ωB97M(2)//PBE0-D3(BJ) run on gas-phase reaction ZnMe(vinyl) → ZnHMe + C2H2 (remark: not checked against measurements) finished: one-step enthalpic barrier at 298 K = 238.0 kJ/mol